We ran transition-state theory on HSE06-D3(BJ)//r2SCAN+rVV10 with a CCSD(T) cluster correction on the reaction (O)2GaMe* + H2O → (O)2Ga(OH)* + CH4 (co-reactant's ligand exchange; following O-H* + GaMe3 → O-GaMe2* + CH4 and then O-H* + O-GaMe2* → (O)2GaMe* + CH4; the grafted Ga is bonded to two O of the surface) on a-SiO$_{2}$ (4.1 OH/nm²) (1.45 nm² cell) (remark: r2SCAN+rVV10 missed its lab check on barriers; one patch of a glass that a learned potential made) and found that its log10 reaction rate (s⁻¹ per free site, from the gas, 1 Torr, 200 °C) is -6.3, its log10 reaction rate (s⁻¹ per free site, from the gas, 1 Torr, 300 °C) is -4.8, its log10 reaction rate (s⁻¹ per free site, from the gas, 1 Torr, 400 °C) is -3.7, its lg(k/s⁻¹) for passage over the barrier from the adsorbed state at 100 °C is -10.9, its lg(k/s⁻¹) for passage over the barrier from the adsorbed state at 200 °C is -5.8 and its lg(k/s⁻¹) for passage over the barrier from the adsorbed state at 300 °C is -2.6.

When an O vacancy with 2 F atoms added near the interface between amorphous SiO$_{2}$ and monolayer MoS$_{2}$ (1.8 Å into the amorphous SiO2 from interface 1) is calculated with HSE06+D3(BJ) (remark: one site in one model; not checked against measurements), the binding energy (positive if bound) relative to 2 separate atoms of interstitial F 6.9 Å into the amorphous SiO2 (Fermi level at mid-gap of monolayer MoS2) is 6.91 eV and the binding energy (positive if bound) relative to 2 separate atoms of interstitial F 6.9 Å into the amorphous SiO2 (Fermi level at the CBM of monolayer MoS2) is 4.79 eV.

When N replacing O next to Ga replacing Al in α-aluminium oxide [R$\bar{3}$c] (charge +2, spin 1/2, about C1 symmetry, nucleus: Al with 5 O at 1.84 to 1.98 Å and 1 N at 1.96 Å, 1.96 Å from the atom with the most spin) is calculated with DD-PBE0 on HSE06 geometries (remark: the isotropic part lacks core polarization), the isotropic component of the aluminum-27 hyperfine interaction is -20.7 MHz and the ²⁷Al dipolar hyperfine coupling b (A$_{∥}$ = a$_{iso}$ + 2b) is 0.50 MHz.

When gaseous Y(EtCp)3 (name: tris(ethylcyclopentadienyl)yttrium) is calculated with G0W0@ωB97X-D3(BJ)//ωB97X-D3(BJ) (remark: not checked against measurements), the binding energy of occupied level 19 counted down from the HOMO, degenerate levels counted once is 26.3 eV and the binding energy of occupied level 20 counted down from the HOMO, degenerate levels counted once is 31.2 eV.

When the aqueous species Pt(C$_{3}$H$_{2}$O$_{4}$)(OH)(H$_{2}$O)⁻ (square planar, singlet, ligand bound by 2 carboxyl O; ligand, in any protonation state: malonate) is calculated with ωB97M-V/SMD//B3LYP-D4 with no outer waters, the energy of the highest occupied molecular orbital is -8.590 eV, the lowest virtual orbital energy ε$_{L}$ (possibly a diffuse state) is 0.713 eV, the ΔE$_{solv}$ (continuum model) is -305.3 kJ mol⁻¹ and the electric dipole moment μ (centre-of-mass origin) is 11.93 D.

When I replacing As in ordered AlSb$_{0.75}$As$_{0.25}$ [P$\bar{4}$3m] (an ordered alloy, with the pure elements as reservoirs) is calculated with rev-vdW-DF2 with HSE06 band edges (remark: not converged with the cell's size; not checked against measurements), the formation energy for E$_{F}$ in the middle of the band gap is 1.70 eV and the defect charge state q (E$_{F}$ at midgap) is 2 e.

When substitutional Hg in germanium (at the measured lattice, charge -1, spin 1/2, about Cs symmetry, nucleus: Ge with 4 Ge at 2.43 to 2.46 Å, 6.26 Å from the atom with the most spin) is calculated with DD-PBE0 on HSE06 geometries (remark: probably depends on the cell's size; sensitive to the k-mesh; the isotropic part lacks core polarization), the isotropic component of the germanium-73 hyperfine tensor is -2.40 MHz and the uniaxial part (A∥ − A$_{iso}$)/2 of the Ge-73 hyperfine tensor is -0.98 MHz.

We ran r2SCAN on an O atom (bonded to 2 In and 2 Ga; to 1 In and 2 Ga without the defect; 2.99 Å from the defect) at interstitial H (charge -1; as a hydroxyl; nearest metals Ga at 2.4 Å, Ga at 2.7 Å, In at 2.8 Å, In at 3.0 Å and Ga at 3.1 Å) in amorphous indium gallium zinc oxide with an atomic ratio of In:Ga:Zn = 1:4:1 (remark: not checked against measurements; a learned potential made the glass; metals trap two of the electrons, and in HSE06 such forms are almost never as stable as charge +1; without the cell's charged background, about 0.2 eV higher per unit of positive charge; with the core hole its sign may differ) and found that its initial-state O 1s binding energy relative to the average for oxygen in the defect-free film is -0.20 eV and its initial-state contribution to the O 1s binding energy shift, referenced to the same atom with no defect present is 0.11 eV.

We ran r2SCAN on oxygen-vacancy–sulfur complex near the interface of an amorphous HfO$_{2}$ film on amorphous InGa$_{3}$Zn$_{2}$O$_{8}$ (0.2 Å into the amorphous HfO2 from interface 1) (remark: one site in one model; includes a wider rearrangement of the stack; a lower structure may be missing; the passivant doesn't stay bonded at the defect; an unsure charge correction; not checked against measurements) and found that its ΔE$_{r}$ of passivation with orthorhombic S$_{8}$ as source (ΔE$_{r}$ < 0 exothermic), E$_{F}$ = midgap of a-InGa$_{3}$Zn$_{2}$O$_{8}$ is -2.87 eV and its passivation reaction energy using H$_{2}$S as the source and giving off H$_{2}$ (negative for exothermic), with E$_{F}$ at mid-gap of amorphous InGa$_{3}$Zn$_{2}$O$_{8}$ is -2.59 eV.

We ran PBEsol on r2SCAN geometries on amorphous SiOCN with 11% H and one added Ni atom (charge +2, Fermi level at mid-gap, mean over cells' lowest sites) (remark: not checked against measurements; the glass is a bond-switching model) and found that its E$_{sol}$ (ref. bulk Ni) is 4.90 eV and its solution energy with a gas-phase Ni atom as reference is -0.56 eV.

When Mn replacing La in A-lanthanum(III) oxide (charge +2, spin 1, about C3v symmetry, nucleus: O with 1 Mn at 1.68 Å and 3 La at 2.72 to 2.85 Å, 1.68 Å from the atom with the most spin, mean of 3 alike) is calculated with r2SCAN on HSE06 geometries, the ¹⁷O quadrupole coupling constant is -3.95 MHz and the local spin population from Voronoi analysis is 0.059 electrons.

When monatomic hydrogen adsorbed on the (211) facet of Ir after adsorption of ethyl-Cp groups to an areal density of 2.2 nm⁻² (1.82 nm² cell) is calculated with r2SCAN+rVV10//rev-vdW-DF2 (remark: the same calculation in rev-vdW-DF2 missed its lab check on clean surfaces), the formation energy relative to H$_{2}$(g) is -0.74 eV.

When the reaction Ti(N(CH3)2)2Cl2* → Ti(N(CH3)2)2Cl* + Cl* on Si-terminated C54-TiSi2(111) precovered with 17.6 Ti per nm² (1.36 nm² cell) is calculated with rev-vdW-DF2 (remark: this method missed its lab check on clean surfaces' barriers; the program warned about an electronic state; an adsorbed state may be short-lived; it may split as it lands), the activation energy from the adsorbed reactant is 0.22 eV.

When Fe replacing Si in hafnium orthosilicate [I4$_{1}$/amd] is calculated with HSE06 (remark: this method missed its lab check on levels), the emission FWHM at room temperature for hole capture in charge state -2 is 0.73 eV.

We ran LAK on r2SCAN geometries on an In atom (bonded to 5 O; 3.64 Å from the defect) at an O vacancy holding two H (charge +2; as one H on metal and a hydroxyl; the missing O was bonded to 2 In and 2 Zn; nearest metals Zn at 2.2 Å, In at 2.2 Å, Zn at 2.3 Å, In at 2.6 Å and In at 2.9 Å) in In-Zn-O in the amorphous phase (In:Zn at. ratio 2:1) (remark: such values missed their lab check, which had only other elements; a learned potential made the glass; includes a lasting rearrangement of the glass) and found that its ¹¹⁵In C_Q is -235 MHz.

We ran r2SCAN on the 10 non-hydroxyl O atoms (those within 4 Å of the defect) at interstitial H (charge -1; as a hydroxyl; nearest metals Ga at 2.5 Å, Zn at 2.5 Å, Zn at 2.5 Å, Ga at 3.0 Å and Ga at 3.0 Å) in Ga-Zn-O in the amorphous phase (Ga:Zn at. ratio 2:1) (remark: not checked against measurements; a learned potential made the glass; metals trap two of the electrons; includes a lasting rearrangement of the glass; without the cell's charged background, about 0.2 eV higher per unit of positive charge) and found that its average initial-state O 1s core-level binding energy shift relative to the same atoms in the defect-free structure is -0.02 eV.

When gaseous GeHMe (name: hydrido(methyl)germanium) is calculated with binary-encounter-Bethe (BEB) theory on G0W0 levels//ωB97X-D3(BJ) (remark: this method missed its lab check), the peak electron-impact TICS is 7.93 Å².

We ran transition-state theory on r2SCAN+rVV10 on one NH3 molecule in amorphous SiOₓ with x = 1.75 (modelled as Si40O70) (at one cell's bottleneck, in a ring of 8 Si and 7 O atoms, centred 2.39 Å from the nearest atom of the undisturbed glass, closest contact H to O 1.98 Å) (remark: not checked against measurements; the glass is a bond-switching model; may hold only below about 10^3 Pa; uncertain by an order of magnitude or more; a real film may be far more permeable) and found that its log_10 of the 25 °C dilute-gas permeability through that cell, expressed in mol s⁻¹ m⁻¹ Pa⁻¹ is -20.5.

We ran harmonic transition-state theory on RPBE//rev-vdW-DF2 on the reaction Ti(N(CH3)2)2Cl2* → Ti(N(CH3)2)2Cl* + Cl* on Al-terminated Al3Ti(110) precovered with 2.9 N(CH3)2 per nm² (1.4 nm² cell) (remark: the layer rearranges into a higher form than its reference, and a lower one may exist; the barrier may be too high, as the path starts above the reactants' lowest state; the program warned about an electronic state; may be too fast, as any rise to the separated fragments isn't counted; the reactant is unbound in this method, so this means little) and found that its log10(k$_{1}$/s⁻¹), forward step, T = 200 °C is 3.5, its log10(k$_{1}$/s⁻¹), forward step, T = 300 °C is 4.9 and its log10(k$_{1}$/s⁻¹), forward step, T = 400 °C is 5.9.

We ran DD-PBE0 on HSE06 geometries on Sn replacing Hf next to N replacing O in monoclinic hafnium dioxide (charge 0, spin 1/2, on the O site with 3 Hf at a mean 2.08 Å, about C1 symmetry, nucleus: Hf with 6 O at 2.04 to 2.25 Å and 1 N at 2.19 Å, 2.19 Å from the atom with the most spin) (remark: this charge is never the stable one; the isotropic part lacks core polarization) and found that its ¹⁷⁷Hf isotropic hyperfine parameter a$_{iso}$ is -21.9 MHz and its axial part (A∥ − A$_{iso}$)/2 of the ¹⁷⁷Hf hyperfine tensor is -0.76 MHz.

When volume diffusion of tantalum in rhodium is calculated with RPBE (remark: the same calculation in r2SCAN missed its lab check), the activation energy for migration of the Ta–vacancy pair on Rh sites is 1.86 eV.

When an additional B atom in a-Ta$_{36}$Si$_{14}$N$_{50}$ (mean over cells) is calculated with r2SCAN on a learned potential's geometries (remark: a learned potential made the glass), the average hop length on the easiest percolating route is 1.1 Å.

We ran ωB97X-D3(BJ) on the reactant complex of the gas-phase reaction Hf(N(CH3)2)3Cp + HOSiH2OSiH2OH → Hf(OSiH2OSiH2OH)(N(CH3)2)2Cp + HN(CH3)2 (singlet; path: direct proton transfer from the second OH; second reactant: a molecular model of a pair of neighbouring silanols; surface modeled: silica) and found that its Hf–O separation for the bond created by the reaction is 2.25 Å, its Mayer bond index of the Hf-O bond that the reaction creates is 0.36, its H–N separation for the bond created by the reaction is 4.95 Å, its Mayer bond index of the H-N bond that the reaction creates is 0.00, its H–O separation for the bond created by the reaction is 1.92 Å and its Mayer bond index of the H-O bond that the reaction creates is 0.09.

When a parallel bilayer of MgBr2 on SnSe2 with its upper layer shifted 5/6 of the cell's long diagonal from AbC CaB stacking (sites lettered from the bottom, anions in capitals, strained to a common lattice, AbC AbC is at 1/3) is calculated with r2SCAN+rVV10 (remark: not checked against measurements), the E − E(AbC AbC) is 37.77 meV per unit cell, the distance from the top atomic plane of the lower layer to the bottom atomic plane of the upper layer is 3.652 Å and the electrostatic potential offset between vacuum plateaus (top minus bottom) is 66.5 mV.